With r²SCAN+rVV10, we obtain for the reaction Ga-O + CH3OH → Ga-OCH3 + H-O of one molecule with one Ga-O bond in InGaZnO$_{4}$ in non-crystalline form (at one 1.84 Å bond picked for a low product, with the attacked Ga bonded to 4 O, and the leaving O to 2 Ga and 1 Zn at angles of 111° and 123° to the bond, in the product) (remark: a learned potential made the glass; other bonds change too) an attacked-Ga Bader charge of 1.90 e, a Bader charge of the leaving oxygen of -1.32 e, a q$_{Bader}$(O of the molecule) of -1.20 e and a Bader charge of the transferred hydrogen of 0.65 e.